DFT results

When a neutral Vac_Cd center (site 1 of 2) in ordered Cd₀.₄Zn₀.₆S (Cm, monoclinic) (30-atom cell, from the pure elements) is calculated with DFT-r2SCAN, the E_f is 4.37 eV.

We ran DFT-r2SCAN on a neutral Va_V center in MgV₂Cl₆ (C2/m, monoclinic) (27-atom cell, from the pure elements) (remark: not the ground state; doubtful: it includes the strain energy of another functional's geometry) and found that its E_f is 2.26 eV.